Computed values

## Pt3Ge (space group C2/m), (11-1) facet, Pt termination above PtGe
r2SCAN results
tensile surface stress τ averaged over in-plane directions: 4.6 N/m